Simulation summary

| crystal | space group | theory | calculated band gap [eV] |
|---|---|---|---|
| tetragonal MgAg2GeSe4 | I-4 | HISS | 1.9 |